Computed values

[PBEsol (partly with r2SCAN force constants) + T-matrix] zinc-blende GaAs, Ca substituting for Ga, charge -1 (remark: not checked against measurements; the defect's scattering is probably a little low; a charged defect's resonance can depend on the cell's size; from a small supercell, whose images affect the defect strongly): frequency of the lowest phonon-scattering resonance, sharp or broad, determined from scattering phase shifts = 1.1 THz
[r2SCAN meta-GGA] amorphous In-Ga oxide (In:Ga = 3:1), Ga atom (neighbours O at 1.82, 1.86 and 1.87 Å; H at 1.55 Å; nearest metal Ga at 3.03 Å; 1.55 Å from the defect) at an O vacancy holding two H (charge 0; as two H on metals; the missing O was bonded to 2 In and 2 Ga; nearest metals Ga at 1.8 Å, In at 2.3 Å, Ga at 2.5 Å, In at 2.6 Å and Ga at 3.5 Å) (remark: not checked against measurements; a learned potential made the glass; with the core hole its sign may differ): ΔEB(Ga 1s, initial state) with respect to the pristine-film Ga average = -0.02 eV, ΔEB(Ga 1s, initial state) with respect to the same site in the defect-free cell = 0.09 eV
[r2SCAN on r2SCAN+rVV10 geometries] clean AlN(101̄0) surface, intact adsorbed SiHCl3, coverage 1.08 per nm² (remark: partly dissociated, with a bond stretched by over 18%; at best metastable, as a reacted form is lower): adsorbate-induced vacuum level shift relative to the adsorbate-free surface = 0.50 eV
[r2SCAN meta-GGA] amorphous InGaZnO_x (In/Ga/Zn molar ratio 4/1/1), In atom (bonded to 5 O; to 6 O without the defect; 2.67 Å from the defect) at interstitial H (charge -1; as a hydroxyl; nearest metals In at 2.6 Å, In at 2.7 Å, In at 2.7 Å, In at 2.7 Å and In at 2.7 Å) (remark: such values missed their lab check, which had only other elements; a learned potential made the glass; the structure isn't a minimum in HSE06; it may ionize in a larger cell; metals trap two of the electrons, and in HSE06 such forms are almost never as stable as charge +1): C_Q(¹¹⁵In) = 142 MHz, quadrupolar asymmetry parameter ηQ = 0.76
[r2SCAN meta-GGA] Ni_i in amorphous SnO₂, charge +3, mean over cells (remark: a learned potential made the glass): atoms-in-molecules charge of Ni in the pre-migration state = 1.44 e, M_tot (initial state of migration) = 1 μ_B, distance between Ni and the closest neighboring atom in the initial configuration for migration = 1.83 Å, strain energy of the glass in the initial state of migration = 3.94 eV
[r2SCAN+rVV10] wurtzite GaN with Mg on 16.7% of the cation sites and Ti on 16.7% of the cation sites, (0001) film at +2% biaxial strain, one quasi-random Ga32Mg8Ti8N48 cell (remark: not checked against measurements): static dielectric constant in the c-plane, strain-clamped = 11.35, static relative permittivity εr along c at constant strain = 13.26
[r2SCAN+rVV10//rev-vdW-DF2] CH₃N(CH₃)CH₂CH₂NCH* → CH₃N(CH₃)CH₂CH₂N* + CH* on Al-terminated Ni₂Al₃(101̄1) (remark: the same calculation in rev-vdW-DF2 missed its lab check): barrier height from the adsorbed reactant to the transition state = 1.37 eV
[r2SCAN+rVV10] θ-TaN(0001), with a full layer of NH in the places of the next N, band of the bend of NH bonded to three Ta (the 3rd highest in wavenumber of 3 such; 11 modes per cell), 0.9 nm² cell (remark: not checked against measurements; an idealized termination): out-of-plane IR intensity per cell = 0.0 km/mol
[r2SCAN meta-GGA] CaSi (space group #63), O at an interstitial site complexed with a missing Ca atom (remark: not checked against measurements; only metastable, as the same atoms are lower as a pair): relative formation energy of O (most stable site = 0) under extreme Ca-rich conditions, at which a native defect forms at no energy cost = 3.65 eV, relative formation energy of O (most stable site = 0) under extreme Si-rich conditions, at which a native defect forms at no energy cost = 0.51 eV, formation energy relative to the most stable O site, at the midpoint of the chemical potential range = 1.80 eV
[HSE06 ΔSCF on r2SCAN geometries] amorphous InGaZnO_x (In/Ga/Zn molar ratio 1/2/1), O atom (neighbours Ga at 1.85 Å (which has 4 O), Ga at 1.87 Å (4 O), Zn at 1.92 Å (3 O); 2.66 Å from the defect) at an O vacancy holding one H (charge +1; as H on metal; the missing O was bonded to 2 In, 1 Ga and 1 Zn; nearest metals Zn at 2.0 Å, In at 2.2 Å, In at 2.3 Å, Ga at 2.5 Å and In at 3.3 Å) (remark: not checked against measurements; a learned potential made the glass; without the cell's charged background, about 0.2 eV higher per unit of positive charge): core-electron binding energy shift ΔCEBE of O 1s from the O mean in the defect-free film = 0.37 eV
[DD-r2SCAN] InGaZnO₄ (space group #10), O self-interstitial complexed with an O self-interstitial, with its cations ordered, net spin 0 μB at charge +2 and 1 μB at charge +1, in a metastable form at charge +2 (remark: one charge is never the lowest (negative U); the pair isn't bound at some charges): (2+/+) level relative to the valence band maximum = 0.60 eV, (2+/+) level's depth below the conduction band minimum = 3.48 eV
[r2SCAN meta-GGA] AlN (wurtzite), Zn content 25% and Mo content 8.33% of cation sites, stress-free, one quasi-random Al32Zn12Mo4N48 cell, lowest unconstrained path found for polarization reversal in 48 formula units (remark: not checked against measurements; an electronic state is unsure; a structure has almost no gap, so the k-mesh may be too coarse): ΔEsw (switching barrier) = 85.6 meV per formula unit
[ωB97M-V/SMD//B3LYP-D4] cleavage of the Si–Si bond in the Si cluster model SiH(SiH₃)₂-SiH₃ by HF in water, no further explicit waters, etchant at 1 mol/L, direct path with no adduct (remark: this method missed its lab check): E_elec(RC) rel. to isolated reactants = -8.4 kJ/mol, electronic energy of the transition state relative to the separated reactants (Si-F forms, Si-Si breaks and H transfer) = 160.3 kJ/mol, electronic energy ΔE of the product complex referenced to the free reactants = -95.4 kJ/mol
[RPBE//rev-vdW-DF2] reaction SiCl4* → SiCl3* + Cl* on Si-terminated C54-TiSi2(111) precovered with 3.3 (Cp) per nm², 1.82 nm² cell (remark: the clean surface's cell may differ in width): coverage-induced shift of the transition-state energy from its clean-surface value, both relative to the gas phase = 1.15 eV
[r2SCAN with HSE06 band edges] rhombohedral BaTiO₃, Ag at an interstitial site, with the pure elements as reservoirs (remark: a lower state may be missing; not checked against measurements): formation energy ΔEf with the Fermi level at the center of the bandgap = 5.39 eV, ground-state defect charge for EF − EV = Eg/2 = 2 e
[HSE06 on r2SCAN geometries] amorphous indium gallium oxide with an atomic In:Ga ratio of 2:1, In atom (bonded to 5 O; 3.48 Å from the defect) at an O vacancy holding one H (charge -1; as H on metal; the missing O was bonded to 2 In and 1 Ga; nearest metals In at 1.6 Å, Ga at 1.8 Å, In at 2.2 Å, In at 3.5 Å and In at 3.5 Å) (remark: such values missed their lab check, which had only other elements; a learned potential made the glass; it may ionize in a larger cell; metals trap two of the electrons, and in HSE06 such forms are almost never as stable as charge +1): C_Q(¹¹⁵In) = -248 MHz